Relaxed structures from a DFT study of Ni on Ge's site at the perfect screw dislocation in Ge (Fd-3m)

They can include metastable forms and reference structures, such as a clean host or a free molecule. Learned potentials proposed many of the starting structures, and made any amorphous part.

The defect in the dipole's cell (Ge575Ni, charge -2), relaxed in r2SCAN:
576
Lattice="21.2816 -19.7002 2.0054 20.7081 19.7002 -2.014 0 0 16.0607" pbc="T T T"
Ge 30.175 10.247 -1.011
Ge 27.841 9.473 -0.785
Ge 13.867 6.906 -0.654
Ge 13.87 9.365 -0.717
Ge 25.518 6.21 -0.586
Ge 16.188 10.208 -0.581
Ge 23.177 10.282 -0.574
Ge 25.489 13.587 -0.613
Ge 18.555 6.137 -0.487
Ge 20.871 6.982 -0.48
Ge 20.857 9.442 -0.525
Ge 16.184 12.67 -0.546
Ge 23.167 12.745 -0.519
Ge 18.5 13.51 -0.473
Ge 18.59 3.679 -0.338
Ge 18.473 15.969 -0.337
Ge 20.78 16.821 -0.316
Ge 20.714 19.278 -0.058
Ge 16.451 0.379 -0.025
Ge 23.346 0.443 -0.022
Ge 40.806 0.405 0.001
Ge 14.193 -0.475 0.055
Ge 27.855 -0.305 0.056
Ge 5.837 0.471 0.085
Ge 30.117 0.566 0.248
Ge 25.78 -3.626 0.449
Ge 14.12 -2.939 0.379
Ge 5.714 2.922 0.376
Ge 36.059 3.618 0.389
Ge 33.744 2.745 0.507
Ge 28.089 -2.744 0.621
Ge 8.047 3.673 0.633
Ge 11.829 -6.297 0.746
Ge 11.84 -3.877 0.669
Ge 8.045 6.154 0.739
Ge 30.447 -6.939 0.905
Ge 31.354 6.967 0.866
Ge 31.364 9.427 0.944
Ge 30.459 -9.414 0.968
Ge 10.357 9.428 1.02
Ge 9.475 -6.992 1.079
Ge 10.36 6.959 1.097
Ge 32.769 -6.149 1.237
Ge 29.007 6.268 1.196
Ge 12.694 10.201 1.242
Ge 32.757 -3.669 1.349
Ge 28.991 3.854 1.266
Ge 26.678 10.283 1.276
Ge 26.675 12.752 1.341
Ge 7.065 -2.776 1.438
Ge 12.754 2.798 1.41
Ge 15.051 6.107 1.402
Ge 24.36 7.005 1.449
Ge 17.361 9.402 1.443
Ge 24.35 9.464 1.417
Ge 15.008 13.488 1.449
Ge 26.695 2.963 1.53
Ge 22.043 6.165 1.535
Ge 17.372 6.942 1.494
Ge 19.68 10.243 1.483
Ge 19.667 12.702 1.528
Ge 21.982 13.545 1.515
Ge 4.75 -3.644 1.56
Ge 35.097 -2.934 1.591
Ge 15.073 3.644 1.555
Ge 10.755 -0.568 1.677
Ge 19.766 2.857 1.705
Ge 22.073 3.706 1.679
Ge 21.949 16.003 1.661
Ge 34.964 -0.485 1.875
Ge 17.547 -0.452 2.042
Ge 2.288 0.439 1.986
Ge 12.972 0.369 1.969
Ge 19.848 0.403 1.991
Ge 37.286 0.374 1.98
Ge 6.974 -0.341 2.116
Ge 24.516 -0.339 2.053
Ge 26.802 0.575 2.091
Ge 20.036 -16.839 2.271
Ge 22.342 -15.982 2.296
Ge 22.29 -3.665 2.33
Ge 17.603 -2.909 2.287
Ge 37.247 2.824 2.346
Ge 22.321 -13.522 2.435
Ge 19.974 -6.986 2.449
Ge 15.295 -3.755 2.388
Ge 24.607 -2.796 2.407
Ge 4.542 3.743 2.389
Ge 17.653 -12.764 2.474
Ge 24.635 -12.677 2.516
Ge 17.653 -10.301 2.529
Ge 19.972 -9.45 2.49
Ge 15.305 -6.212 2.526
Ge 22.291 -6.13 2.468
Ge 15.331 -13.612 2.562
Ge 24.639 -10.215 2.554
Ge 26.965 -6.902 2.646
Ge 10.627 -2.895 2.615
Ge 32.499 3.582 2.637
Ge 12.987 -9.498 2.731
Ge 26.953 -9.363 2.701
Ge 12.993 -7.048 2.74
Ge 29.286 -6.065 2.849
Ge 29.259 -3.566 2.8
Ge 29.881 0.412 2.843
Ge 9.2 3.007 2.767
Ge 32.525 6.064 2.789
Ge 9.104 0.596 3.05
Ge 30.175 10.257 3.009
Ge 33.974 -7.043 3.241
Ge 8.3 -6.135 3.159
Ge 30.152 2.849 3.153
Ge 11.548 6.116 3.176
Ge 8.317 -3.659 3.281
Ge 11.553 3.644 3.319
Ge 27.846 7.005 3.268
Ge 13.862 9.4 3.302
Ge 27.845 9.467 3.262
Ge 31.609 -2.866 3.381
Ge 13.873 6.934 3.367
Ge 16.189 10.216 3.435
Ge 23.173 10.273 3.441
Ge 25.484 13.573 3.39
Ge 18.547 6.129 3.526
Ge 25.522 6.189 3.457
Ge 20.865 6.974 3.532
Ge 20.853 9.433 3.488
Ge 16.178 12.676 3.468
Ge 23.165 12.734 3.493
Ge 18.494 13.517 3.544
Ge 36.276 -3.753 3.593
Ge 3.545 -2.839 3.629
Ge 16.266 2.817 3.623
Ge 25.554 3.732 3.572
Ge 38.584 -2.91 3.693
Ge 23.244 2.887 3.708
Ge 18.579 3.669 3.672
Ge 18.468 15.978 3.682
Ge 20.775 16.826 3.705
Ni 27.943 -0.387 3.842
Ge 38.524 -0.451 3.931
Ge 3.378 -0.394 3.983
Ge 21.013 -0.418 4.026
Ge 16.313 0.37 3.995
Ge 23.297 0.43 4.005
Ge 33.929 0.357 4.012
Ge 40.828 0.401 3.986
Ge 20.692 19.281 3.984
Ge 13.993 -0.491 4.104
Ge 5.636 0.459 4.067
Ge 23.519 -16.807 4.275
Ge 18.855 -16.027 4.313
Ge 18.774 -3.73 4.311
Ge 21.08 -2.874 4.293
Ge 31.678 -0.522 4.287
Ge 18.793 -6.19 4.447
Ge 14.116 -2.94 4.393
Ge 5.711 2.923 4.393
Ge 36.051 3.64 4.416
Ge 18.833 -13.565 4.459
Ge 25.807 -13.499 4.525
Ge 21.15 -12.714 4.453
Ge 21.15 -10.25 4.499
Ge 23.47 -9.397 4.545
Ge 16.478 -7.035 4.521
Ge 23.48 -6.928 4.5
Ge 25.86 -3.573 4.471
Ge 14.146 -12.81 4.619
Ge 16.474 -9.497 4.553
Ge 25.801 -6.057 4.606
Ge 11.783 -3.691 4.645
Ge 33.733 2.789 4.552
Ge 28.128 -12.681 4.703
Ge 14.157 -10.349 4.687
Ge 28.131 -10.223 4.721
Ge 11.783 -6.171 4.748
Ge 28.153 -2.542 4.701
Ge 7.991 3.86 4.689
Ge 8.001 6.281 4.77
Ge 30.461 -6.975 4.908
Ge 31.342 6.92 4.864
Ge 31.351 9.392 4.949
Ge 30.459 -9.437 4.977
Ge 10.363 9.431 5.038
Ge 9.468 -6.975 5.106
Ge 10.357 6.97 5.107
Ge 32.817 -6.289 5.238
Ge 29.031 6.092 5.212
Ge 32.823 -3.868 5.31
Ge 29.022 3.598 5.277
Ge 12.694 10.211 5.288
Ge 26.66 10.306 5.289
Ge 7.075 -2.819 5.418
Ge 15.049 6.091 5.416
Ge 24.344 9.465 5.435
Ge 26.659 12.763 5.361
Ge 12.764 2.76 5.457
Ge 26.714 2.775 5.542
Ge 17.37 6.936 5.51
Ge 24.35 7.005 5.465
Ge 17.361 9.399 5.457
Ge 19.681 10.242 5.496
Ge 19.671 12.703 5.539
Ge 15.013 13.486 5.474
Ge 21.99 13.548 5.526
Ge 4.756 -3.665 5.56
Ge 35.103 -2.941 5.604
Ge 15.081 3.622 5.575
Ge 22.034 6.167 5.55
Ge 26.799 0.26 5.696
Ge 9.073 0.55 5.692
Ge 19.756 2.858 5.717
Ge 22.063 3.708 5.686
Ge 21.961 16.009 5.671
Ge 35.168 -0.478 5.919
Ge 17.54 -0.457 6.008
Ge 6.857 -0.39 5.979
Ge 19.824 0.401 5.977
Ge 37.428 0.372 6.004
Ge 24.467 -0.396 6.051
Ge 12.855 0.324 6.133
Ge 2.285 0.436 6.053
Ge 20.041 -16.844 6.28
Ge 22.347 -15.993 6.306
Ge 22.251 -3.697 6.337
Ge 17.592 -2.913 6.292
Ge 37.265 2.817 6.35
Ge 22.326 -13.532 6.448
Ge 15.287 -3.764 6.406
Ge 24.555 -2.845 6.383
Ge 4.538 3.742 6.402
Ge 17.652 -12.758 6.492
Ge 24.64 -12.687 6.53
Ge 17.65 -10.299 6.545
Ge 19.967 -9.455 6.506
Ge 19.961 -6.998 6.466
Ge 15.301 -6.224 6.532
Ge 22.275 -6.152 6.478
Ge 15.334 -13.601 6.589
Ge 24.636 -10.227 6.567
Ge 26.96 -6.944 6.646
Ge 9.201 2.874 6.634
Ge 12.972 -9.51 6.714
Ge 26.96 -9.41 6.706
Ge 12.978 -7.047 6.703
Ge 29.283 -3.691 6.706
Ge 32.49 3.619 6.689
Ge 10.629 -3.023 6.779
Ge 32.516 6.095 6.814
Ge 29.289 -6.146 6.862
Ge 31.697 -0.627 6.925
Ge 30.171 10.236 7.015
Ge 10.726 -0.613 7.065
Ge 8.279 -6.132 7.184
Ge 31.62 -3.037 7.245
Ge 11.528 6.109 7.186
Ge 27.836 6.998 7.221
Ge 27.838 9.454 7.24
Ge 33.975 -7.034 7.305
Ge 8.278 -3.661 7.33
Ge 30.172 2.848 7.329
Ge 11.512 3.635 7.304
Ge 13.87 9.361 7.313
Ge 25.529 6.145 7.441
Ge 13.867 6.903 7.377
Ge 25.488 13.588 7.417
Ge 18.553 6.138 7.545
Ge 20.868 6.982 7.55
Ge 20.856 9.442 7.506
Ge 16.188 10.206 7.45
Ge 23.175 10.283 7.457
Ge 16.185 12.667 7.483
Ge 23.166 12.746 7.513
Ge 36.277 -3.756 7.605
Ge 3.567 -2.842 7.634
Ge 25.555 3.671 7.55
Ge 18.5 13.509 7.558
Ge 38.581 -2.91 7.719
Ge 16.282 2.825 7.65
Ge 23.229 2.881 7.713
Ge 18.588 3.679 7.692
Ge 18.476 15.968 7.693
Ge 20.782 16.823 7.715
Ge 33.826 0.311 7.871
Ge 38.53 -0.456 7.996
Ge 3.519 -0.392 8.005
Ge 20.963 -0.425 8.031
Ge 27.79 -0.413 7.955
Ge 16.45 0.378 8.005
Ge 23.253 0.428 7.989
Ge 40.811 0.405 8.029
Ge 20.718 19.279 7.97
Ge 14.192 -0.475 8.085
Ge 5.838 0.471 8.116
Ge 23.512 -16.805 8.301
Ge 18.863 -16.024 8.323
Ge 18.759 -3.728 8.325
Ge 21.065 -2.879 8.302
Ge 30.016 0.524 8.275
Ge 14.118 -2.941 8.409
Ge 5.713 2.921 8.406
Ge 36.061 3.618 8.42
Ge 18.836 -13.566 8.47
Ge 25.809 -13.499 8.55
Ge 21.15 -12.72 8.463
Ge 21.144 -10.262 8.511
Ge 16.467 -7.034 8.538
Ge 23.456 -6.958 8.51
Ge 18.782 -6.188 8.461
Ge 25.758 -3.658 8.453
Ge 33.745 2.75 8.538
Ge 14.139 -12.784 8.637
Ge 16.47 -9.494 8.569
Ge 23.461 -9.417 8.558
Ge 25.776 -6.119 8.609
Ge 28.084 -2.816 8.607
Ge 14.143 -10.315 8.702
Ge 11.839 -3.88 8.698
Ge 8.047 3.672 8.664
Ge 28.123 -12.663 8.77
Ge 28.127 -10.209 8.768
Ge 11.826 -6.302 8.775
Ge 8.045 6.152 8.771
Ge 30.466 -6.983 8.929
Ge 31.346 6.958 8.894
Ge 30.467 -9.445 9.002
Ge 31.357 9.42 8.972
Ge 9.473 -7 9.107
Ge 10.361 6.952 9.134
Ge 10.359 9.418 9.06
Ge 28.992 6.258 9.223
Ge 32.782 -6.175 9.266
Ge 28.982 3.836 9.287
Ge 12.697 10.193 9.275
Ge 26.678 10.279 9.298
Ge 32.782 -3.698 9.361
Ge 12.754 2.798 9.442
Ge 15.051 6.106 9.435
Ge 24.353 9.454 9.438
Ge 26.676 12.749 9.367
Ge 7.066 -2.777 9.468
Ge 17.371 6.942 9.526
Ge 24.365 6.988 9.461
Ge 17.361 9.402 9.475
Ge 19.679 10.244 9.514
Ge 15.012 13.483 9.48
Ge 21.981 13.548 9.544
Ge 4.75 -3.643 9.59
Ge 35.109 -2.939 9.62
Ge 26.702 2.896 9.59
Ge 15.072 3.644 9.588
Ge 22.042 6.164 9.564
Ge 19.667 12.703 9.559
Ge 10.758 -0.569 9.709
Ge 19.762 2.854 9.735
Ge 22.069 3.705 9.704
Ge 21.949 16.005 9.691
Ge 34.984 -0.487 9.895
Ge 26.638 0.431 9.92
Ge 24.373 -0.398 10.044
Ge 2.291 0.44 10.017
Ge 12.975 0.369 10.002
Ge 19.831 0.4 10.031
Ge 37.302 0.372 10.006
Ge 17.535 -0.455 10.081
Ge 6.974 -0.341 10.147
Ge 20.036 -16.84 10.299
Ge 22.342 -15.983 10.326
Ge 22.243 -3.696 10.348
Ge 17.598 -2.912 10.319
Ge 15.29 -3.758 10.42
Ge 24.55 -2.845 10.394
Ge 37.252 2.822 10.375
Ge 4.542 3.743 10.42
Ge 22.32 -13.524 10.465
Ge 17.651 -12.768 10.504
Ge 24.634 -12.682 10.546
Ge 19.965 -9.46 10.518
Ge 19.958 -7 10.477
Ge 22.273 -6.154 10.491
Ge 15.33 -13.613 10.591
Ge 17.647 -10.306 10.559
Ge 24.635 -10.221 10.583
Ge 15.301 -6.215 10.557
Ge 10.629 -2.896 10.646
Ge 26.952 -9.375 10.728
Ge 26.958 -6.917 10.667
Ge 29.304 -3.649 10.747
Ge 32.539 3.631 10.674
Ge 12.982 -9.503 10.761
Ge 12.989 -7.052 10.771
Ge 9.201 3.006 10.798
Ge 32.541 6.101 10.822
Ge 29.297 -6.122 10.866
Ge 30.088 0.576 10.92
Ge 30.175 10.26 11.038
Ge 9.104 0.595 11.082
Ge 8.301 -6.137 11.187
Ge 30.187 2.987 11.212
Ge 11.548 6.114 11.212
Ge 33.98 -7.054 11.274
Ge 8.318 -3.661 11.31
Ge 27.843 7.015 11.293
Ge 13.862 9.4 11.338
Ge 27.843 9.474 11.288
Ge 31.626 -2.904 11.383
Ge 11.553 3.643 11.353
Ge 13.872 6.934 11.401
Ge 25.486 13.573 11.418
Ge 25.522 6.192 11.474
Ge 20.854 9.434 11.517
Ge 16.189 10.216 11.467
Ge 23.174 10.274 11.461
Ge 16.178 12.675 11.502
Ge 23.166 12.734 11.518
Ge 36.281 -3.758 11.624
Ge 25.543 3.734 11.594
Ge 18.548 6.129 11.557
Ge 20.865 6.975 11.561
Ge 18.494 13.517 11.575
Ge 38.588 -2.912 11.724
Ge 3.545 -2.838 11.659
Ge 16.266 2.816 11.654
Ge 23.237 2.891 11.735
Ge 18.578 3.669 11.703
Ge 18.468 15.977 11.715
Ge 20.774 16.827 11.737
Ge 27.965 -0.338 11.896
Ge 38.535 -0.453 11.96
Ge 3.379 -0.393 12.014
Ge 16.313 0.37 12.036
Ge 23.294 0.438 12.041
Ge 33.966 0.367 12.026
Ge 40.835 0.402 12.016
Ge 20.692 19.282 12.017
Ge 13.994 -0.491 12.14
Ge 21.01 -0.418 12.065
Ge 5.637 0.46 12.098
Ge 23.52 -16.806 12.306
Ge 18.857 -16.028 12.343
Ge 18.773 -3.729 12.344
Ge 21.08 -2.874 12.326
Ge 31.751 -0.579 12.293
Ge 14.118 -2.94 12.426
Ge 5.712 2.924 12.424
Ge 36.062 3.642 12.448
Ge 18.832 -13.567 12.489
Ge 21.148 -12.718 12.483
Ge 21.143 -10.256 12.529
Ge 23.459 -6.947 12.526
Ge 18.794 -6.188 12.479
Ge 25.75 -3.629 12.475
Ge 25.807 -13.499 12.557
Ge 14.161 -12.792 12.649
Ge 16.479 -9.49 12.583
Ge 23.462 -9.41 12.575
Ge 16.48 -7.03 12.552
Ge 25.779 -6.098 12.629
Ge 28.068 -2.768 12.6
Ge 33.744 2.797 12.587
Ge 28.128 -12.681 12.734
Ge 14.164 -10.336 12.719
Ge 11.784 -3.691 12.677
Ge 7.991 3.862 12.72
Ge 28.129 -10.223 12.754
Ge 11.783 -6.17 12.778
Ge 8.001 6.283 12.802
Ge 30.461 -6.973 12.948
Ge 31.356 6.947 12.9
Ge 30.457 -9.436 13.012
Ge 31.358 9.413 12.982
Ge 9.468 -6.973 13.135
Ge 10.355 6.976 13.14
Ge 10.359 9.44 13.074
Ge 29.038 6.15 13.249
Ge 32.821 -6.294 13.267
Ge 32.824 -3.874 13.342
Ge 29.043 3.676 13.341
Ge 12.691 10.218 13.321
Ge 26.661 10.311 13.318
Ge 7.076 -2.819 13.448
Ge 15.05 6.091 13.447
Ge 26.659 12.766 13.39
Ge 12.765 2.759 13.489
Ge 17.371 6.937 13.541
Ge 24.348 7.02 13.483
Ge 17.363 9.399 13.488
Ge 24.342 9.475 13.455
Ge 19.683 10.242 13.526
Ge 15.01 13.489 13.506
Ge 4.757 -3.665 13.59
Ge 35.106 -2.941 13.631
Ge 26.709 2.923 13.608
Ge 15.082 3.623 13.606
Ge 22.036 6.17 13.578
Ge 19.672 12.703 13.569
Ge 21.991 13.546 13.555
Ge 9.072 0.55 13.723
Ge 19.758 2.858 13.746
Ge 22.063 3.711 13.719
Ge 21.961 16.008 13.701
Ge 35.182 -0.477 13.945
Ge 26.85 0.482 13.942
Ge 17.554 -0.454 14.047
Ge 6.856 -0.39 14.01
Ge 19.842 0.404 14.024
Ge 37.44 0.374 14.029
Ge 24.53 -0.372 14.053
Ge 2.285 0.437 14.086
Ge 12.854 0.324 14.165
Ge 20.043 -16.843 14.311
Ge 22.349 -15.992 14.337
Ge 17.601 -2.909 14.328
Ge 15.294 -3.759 14.44
Ge 22.266 -3.676 14.372
Ge 24.579 -2.82 14.434
Ge 37.272 2.819 14.383
Ge 4.539 3.744 14.433
Ge 22.327 -13.53 14.479
Ge 17.657 -12.754 14.523
Ge 19.972 -9.448 14.538
Ge 19.97 -6.987 14.498
Ge 22.287 -6.138 14.512
Ge 15.339 -13.596 14.62
Ge 24.641 -12.684 14.562
Ge 17.655 -10.293 14.576
Ge 24.636 -10.224 14.599
Ge 15.307 -6.217 14.565
Ge 12.98 -9.498 14.746
Ge 26.96 -9.403 14.738
Ge 12.984 -7.037 14.735
Ge 26.953 -6.934 14.681
Ge 9.201 2.874 14.665
Ge 32.501 3.635 14.719
Ge 29.256 -3.628 14.759
Ge 10.629 -3.022 14.809
Ge 32.527 6.109 14.846
Ge 29.272 -6.105 14.878
Ge 31.712 -0.607 14.915
Ge 10.725 -0.613 15.096
Ge 8.28 -6.13 15.214
Ge 11.528 6.111 15.215
Ge 33.968 -7.024 15.344
Ge 31.621 -3.011 15.262
Ge 11.512 3.636 15.334
Ge 27.839 7.024 15.266
Ge 8.278 -3.66 15.36
Ge 30.189 2.875 15.362
Ge 36.271 -3.753 15.639
Ge 25.53 3.766 15.599
Ge 38.577 -2.909 15.75
Ge 3.567 -2.843 15.664
Ge 16.284 2.825 15.68
Ge 23.237 2.895 15.743
Ge 33.836 0.313 15.889
Ge 38.522 -0.455 16.032
Ge 3.518 -0.393 16.036
Ge 21.028 -0.409 16.067
Ge 23.514 -16.804 16.333
Ge 21.092 -2.864 16.347
Ge 18.867 -16.021 16.355
Ge 18.78 -3.717 16.359
Ge 18.84 -13.562 16.502
Ge 21.154 -12.714 16.495
Ge 21.149 -10.254 16.543
Ge 23.467 -6.942 16.546
Ge 18.794 -6.178 16.495
Ge 25.81 -13.496 16.581
Ge 16.478 -9.485 16.6
Ge 23.466 -9.405 16.591
Ge 16.477 -7.025 16.57
Ge 25.785 -6.094 16.649
Ge 14.148 -12.774 16.668
Ge 14.151 -10.306 16.732
Ge 28.123 -12.655 16.801
Ge 28.126 -10.199 16.8
